Computed values

Q: What does r²SCAN, with independent particles give for the scandium tantalum carbide Sc2TaC2 in No. 15?
A: The imaginary refractive index k of the film at 365 nm is 1.75 and the index of refraction of the film at 365 nm is 2.51.

Q: What does r²SCAN, with independent particles give for the potassium copper sulfide KCu4S3 in No. 123?
A: The imaginary refractive index k of the film at 365 nm is 0.48 and the index of refraction of the film at 365 nm is 2.79.

Task: estimate the r²SCAN, with independent particles result for tantalum disulfide in No. 186.
Answer: imaginary refractive index k of the film at 365 nm 0.97 and index of refraction of the film at 365 nm 3.46

Q: What does r²SCAN, with independent particles give for Th6IrSn2 intermetallic in No. 189?
A: The imaginary refractive index k of the film at 365 nm is 2.76 and the index of refraction of the film at 365 nm is 2.04.

Task: estimate the r²SCAN, with independent particles result for the scandium iridium germanide ScIrGe in No. 62.
Answer: imaginary refractive index k of the film at 365 nm 2.38 and index of refraction of the film at 365 nm 3.13

Task: estimate the r²SCAN, with independent particles result for the scandium rhodium silicide ScRhSi2 in No. 62.
Answer: imaginary refractive index k of the film at 365 nm 2.78 and index of refraction of the film at 365 nm 2.90

Q: What does r²SCAN, with independent particles give for PaSc3Ru3 intermetallic in No. 160?
A: The imaginary refractive index k of the film at 365 nm is 3.09 and the index of refraction of the film at 365 nm is 3.24.

Q: What does r²SCAN with the gap of HSE06, with independent particles give for the calcium zirconium nitride Ca4ZrN4 in No. 2?
A: The imaginary refractive index k of the film at 365 nm is 0.37 and the index of refraction of the film at 365 nm is 3.03.

Task: estimate the r²SCAN, with independent particles result for the neodymium iron germanide NdFe2Ge2 in No. 139.
Answer: imaginary refractive index k of the film at 365 nm 2.00 and index of refraction of the film at 365 nm 2.71

Q: What does r²SCAN, with independent particles give for the strontium bismuth vanadium oxide Sr3Bi2V3O14 in No. 2?
A: The imaginary refractive index k of the film at 365 nm is 0.08 and the index of refraction of the film at 365 nm is 2.42.

Task: estimate the r²SCAN, with independent particles result for Ti6ON2 in Pnnm.
Answer: imaginary refractive index k of the film at 365 nm 2.40 and index of refraction of the film at 365 nm 2.23

Task: estimate the r²SCAN, with independent particles result for Ni16V6Si7 G-phase.
Answer: imaginary refractive index k of the film at 365 nm 2.82 and index of refraction of the film at 365 nm 2.19